A disordered solid solution of Sc0.75Mn0.25Pd in Pm-3m was studied in r²SCAN, where its mean sizes of spin moments in atomic spheres (Mn) equals 4.26 μB.
Within r²SCAN, a disordered solid solution of Sc0.375Gd0.625AlO3 in Pnma is found to have a mean sizes of spin moments in atomic spheres (Gd) of 6.84 μB.
Within r²SCAN, a disordered solid solution of GdSc0.5Al0.5O3 in Pnma is found to have a mean sizes of spin moments in atomic spheres (Gd) of 6.85 μB.
A disordered solid solution of SrRu0.25Hf0.75O3 in I4/mcm was studied in r²SCAN (remark: The cell didn't keep the structure that is given, since the atoms of one kind of site moved 0.27 Å together, so its values are those of a distorted form), where its mean sizes of spin moments in atomic spheres (Ru) equals 1.13 μB.
Within r2SCAN+U, a disordered solid solution of CaMg0.5Fe0.5Si2O6 in C2/c is found to have a mean sizes of spin moments in atomic spheres (Fe) of 3.45 μB.
Within r²SCAN, a disordered solid solution of Co2Mn0.75Zr0.25Sn in Fm-3m is found to have a mean sizes of spin moments in atomic spheres (Co) of 1.04 μB, a mean sizes of spin moments in atomic spheres (Mn) of 3.47 μB and a mean sizes of spin moments in atomic spheres (Zr) of 0.22 μB.
Within r²SCAN, a disordered solid solution of V1.25Fe3.75SiB2 in I4/mcm is found to have a mean sizes of spin moments in atomic spheres (Fe) of 2.33 μB, a mean sizes of spin moments in atomic spheres (V) of 0.17 μB, a mean sizes of spin moments in atomic spheres (Si) of 0.07 μB and a mean sizes of spin moments in atomic spheres (B) of 0.07 μB.
Within r2SCAN+U, a disordered solid solution of Fe0.75Ni0.25CO3 in R-3c is found to have a mean sizes of spin moments in atomic spheres (Fe) of 3.49 μB and a mean sizes of spin moments in atomic spheres (Ni) of 1.73 μB.
A disordered solid solution of ZnAl0.25V1.75O4 in I41/a was studied in r2SCAN+U, where its mean sizes of spin moments in atomic spheres (V) equals 1.50 μB.
Within r²SCAN, a disordered solid solution of La2Cu0.25Pd0.75O4 in I4/mmm is found to have a mean sizes of spin moments in atomic spheres (Cu) of 0.50 μB.
A disordered solid solution of Mg0.5Co0.5F2 in P42/mnm was studied in r2SCAN+U, where its mean sizes of spin moments in atomic spheres (Co) equals 2.64 μB.
Within r²SCAN, a disordered solid solution of Y0.25Gd0.75VO4 in I41/amd is found to have a mean sizes of spin moments in atomic spheres (Gd) of 6.88 μB.
A disordered solid solution of Zn0.5Co0.5Pt in P4/mmm was studied in r²SCAN, where its mean sizes of spin moments in atomic spheres (Co) equals 2.20 μB and its mean sizes of spin moments in atomic spheres (Pt) equals 0.19 μB.
A random alloy of Ga0.938V0.062N in P63mc was studied in r²SCAN, where its mean sizes of spin moments in atomic spheres (V) equals 1.47 μB.
A random alloy of FeGaO3 in R-3c was studied in r2SCAN+U, where its mean sizes of spin moments in atomic spheres (Fe) equals 3.92 μB and its mean sizes of spin moments in atomic spheres (O) equals 0.07 μB.
Within r²SCAN, a random alloy of Sc0.5V0.5N in Fm-3m is found to have a mean sizes of spin moments in atomic spheres (V) of 1.15 μB.